Simulation summary

Formula  Space group  Case  Method  Remark  Result
180° domain wall on (100) in polar orthorhombic (Pca21) HfO2  -  with the tetragonal pattern kept and the polar layers shifted by half a cell, at -1% biaxial strain across the polar axis  HSE06 on r2SCAN+rVV10 geometries  not checked against measurements  domain wall formation energy per unit area 458.4 mJ/m²
SiO2 on the {0001} faces of 4H-SiC  -  model's 3 O atoms bonded to one C and one Si in the amorphous SiO2 in a stack  PBEsol on HSE06 geometries  atoms' shifts narrowly missed their lab check; one small model of the interface  avg. initial-state O 1s CLS vs. mean BE in the a-SiO2 interior 0.67 eV; lowest value of the initial-state O 1s core-level shift (CLS) with the mean line inside the a-SiO2 layer taken as zero 0.62 eV; maximum initial-state O 1s XPS chemical shift, measured from the mean peak position inside the amorphous SiO2 0.73 eV
S in fcc Rh at the Σ = 11 symmetric tilt boundary, GB plane (113), rotation axis [1-10]  -  one solute atom per 0.84 nm²  GGA-PBEsol  only its sign in r2SCAN was checked against measurements  Rice-Wang change in work of separation per solute atom, solute at its most stable site on either fracture surface (negative if embrittling) -3.07 eV
non-crystalline InGaZnO4 formed by cooling at 3 kelvin per picosecond  -  O atom (bonded to 2 In and 1 Zn; 4.00 Å from the defect) at an O vacancy (charge +2; the missing O was bonded to 3 Ga; nearest metals Ga at 1.7 Å, Ga at 2.1 Å, Ga at 2.7 Å, Ga at 2.7 Å and In at 3.3 Å)  HSE06 on r2SCAN geometries  such values missed their lab check; a learned potential made the glass; includes a lasting rearrangement of the glass  ¹⁷O QCC (C_Q) 6.40 MHz
amorphous ternary oxide containing indium and gallium in a mole ratio of 1 to 5  -  O atom (bonded to 3 Ga at 1.84 to 1.98 Å) (the 2nd highest in coupling of 4 such), defect-free, quenched sample 1  HSE06 on r2SCAN geometries  such values missed their lab check; a learned potential made the glass  ¹⁷O QCC (C_Q) 6.33 MHz
free pair of neutral gallium and rhenium atoms  -  lowest electronic state found, head-on collision, by centre-of-mass energy  scalar-relativistic ωB97M-V  not checked against measurements  apsis of the collision at 300 eV 0.884 angstrom; apsis of the collision at 1000 eV 0.661 angstrom; apsis of the collision at 3000 eV 0.4873 angstrom
Mo(110), with half a layer of O in threefold hollows (2×1)  -  Cl atom (bonded to Mo; one of 2 alike) of intact adsorbed MoO2Cl2, coverage 0.89 per nm²  r2SCAN on r2SCAN+rVV10 geometries  partly dissociated, with a bond stretched by over 18%  net Bader charge of the chlorine atom in the ground state -0.46 e; final-state Bader charge of Cl, including the core-hole charge 0.06 e; gain in QTAIM electron population of the adsorbate due to the core hole (exaggerates the charge transfer) 0.72; highest minus lowest initial-state Cl 2p3/2 core-level shift (CLS) among like atoms 0.12 eV
quartz (SiO2)  #154  Fe_Si, charge -1, spin 5/2, about C2 symmetry, nucleus: O with 1 Si at 1.58 Å and 1 Fe at 1.83 Å, 1.83 Å from the atom with the most spin, mean of 2 alike  DD-PBE0 on HSE06 geometries  -  isotropic hyperfine interaction with the oxygen-17 nucleus -14.8 MHz; b(¹⁷O) in A∥ = a + 2b -1.75 MHz; e²qQ/h for ¹⁷O -3.31 MHz; site spin magnetisation (Voronoi-cell integration) 0.139 electrons